Simulation summary

Within HISS, a (010) slab of ZnWO₄ (zinc tungsten oxide) (P2₁/c) (d_slab = 9.3 Å) (remark: doubtful: the cells may differ in a second way, such as a distortion that only some of them made, so their differences needn't come from the stated change) is found to have a computed bandgap of 5.3 eV. Within DFT-LDA, a (101̄1) surface slab of AgCu₂Sn₄ intermetallic (approximately 7 Å thick, indexed in the ordered unit cell, with In on the outermost Sn sites) is found to have a computed bandgap of 0.0 eV. Within DFT-LDA, SrHSBr (112̄0) (P6₃mc) (d_slab = 11.7 Å) is found to have a computed bandgap of 3.4 eV. A two-dimensional (2D) nanosheet of AlTe (aluminum telluride) was studied in revTPSS, where its computed bandgap equals 2.0 eV. Zr₂WSi₂ (zirconium tungsten silicide) (P4/mbm) was studied in HSE06 hybrid DFT, where its computed bandgap equals 0.0 eV. Within HSE06 hybrid DFT, KAcSeTe (112̄0) (R3m) (d_slab = 4.6 Å) is found to have a computed bandgap of 3.2 eV. Within r2SCAN meta-GGA, a (100) slab of BaPdInSn₂ intermetallic (I4mm) (d_slab = 9.7 Å) is found to have a computed bandgap of 0.0 eV. Within DFT (PBEsol), BaCu₂AgIn intermetallic (I4mm) is found to have a computed bandgap of 0.0 eV. Within HSE06 hybrid DFT, the (001) surface of AlSn4 (Ccce) (6.6 Å film) is found to have a computed bandgap of 0.0 eV. Within HSE06 hybrid DFT, a (112̄0) slab of CoCuSn₂ intermetallic (P6̄m2) (d_slab = 6.0 Å) is found to have a computed bandgap of 0.0 eV. Pb₂Sn₂SeTe₃ (100) (C2/m) (d_slab = 14.5 Å) was studied in WC, where its computed bandgap equals 0.7 eV. RaCd₂As₂ (radium cadmium arsenide) (P3̄m1) was studied in r2SCAN meta-GGA, where its computed bandgap equals 0.5 eV. The (10-10) surface of Ca2Pd4InSn (P-3m1) (3.9 Å film) was studied in rMS-RPBEl, where its computed bandgap equals 0.0 eV. Within HSE06 hybrid DFT, the (100) surface of Fe2Co5Ge (Pbam) (4.9 Å film) is found to have a computed bandgap of 0.0 eV. Within DFT (PBEsol), the (11-20) surface of NbAuAl (P-6m2) (8.7 Å film) is found to have a computed bandgap of 0.0 eV. La₅PSb₄ (100) (I4/mmm) (d_slab = 9.0 Å) was studied in HSEsol, where its computed bandgap equals 0.1 eV. Within HSE06 hybrid DFT, HfCrRuAl (F-43m) is found to have a computed bandgap of 0.6 eV. Ga4AlBN4BiSb (Cm) was studied in r2SCAN+SOC, where its computed bandgap equals 0.0 eV. Within r2SCAN+rVV10, a (100) slab of NbPd₄ intermetallic (I4/m) (d_slab = 15.6 Å) is found to have a computed bandgap of 0.0 eV. A (100) slab of PtAg₂ intermetallic (P2/m) (d_slab = 13.9 Å) was studied in DFT (PBEsol), where its computed bandgap equals 0.0 eV. Within HSE06 hybrid DFT, CsAsH (C2/m) is found to have a computed bandgap of 1.2 eV. A (110) slab of Ta₂WMo₃N₄ (tantalum tungsten molybdenum nitride) (P4mm) (d_slab = 4.2 Å) was studied in r2SCAN+SOC, where its computed bandgap equals 0.0 eV. Within HSE12, a (110) slab of Rh₅Ni intermetallic (P4/mmm) (d_slab = 3.8 Å) is found to have a computed bandgap of 0.0 eV. Within HSE06 hybrid DFT, a (110) slab of YSc₂Ni₃ intermetallic (P4/mmm) (d_slab = 9.0 Å) is found to have a computed bandgap of 0.0 eV. The (100) surface of Ag8Ge (I4/mmm) (12.9 Å film) was studied in HSE06 hybrid DFT, where its computed bandgap equals 0.0 eV. A (311) slab of Ir₂Si (iridium silicide) (Fm3̄m) (d_slab = 11.8 Å) was studied in HSE06 hybrid DFT, where its computed bandgap equals 0.0 eV. A15 Cr₃Rh was studied in r2SCAN meta-GGA, where its computed bandgap equals 0.0 eV. Experimentally, it has a band gap of 0 eV (A15, a metal, no gap). Al₂SSe₂ (Imm2) was studied in HSE06 hybrid DFT, where its computed bandgap equals 3.3 eV. The (001) surface of Ni4InSn6 (I-42m) (4.7 Å film) was studied in optB86b-vdW, where its computed bandgap equals 0.0 eV. NiAgCu₄ intermetallic (P3̄m1) was studied in PBEsol+DMFT, where its computed bandgap equals 0.0 eV. A (110) slab of NbMo₃ intermetallic (Fm3̄m) (d_slab = 11.2 Å) was studied in HSE12s, where its computed bandgap equals 0.0 eV. A (010) film of Nb3Ru (about 9 Å thick ({110} on the underlying cubic axes), with V for the outermost Nb) was studied in SG4, where its computed bandgap equals 0.0 eV.